Calculated properties

β-K3AlF6 (space group I4/m)
functional: PBEsol
atomic volume: 15.2 A^3/atom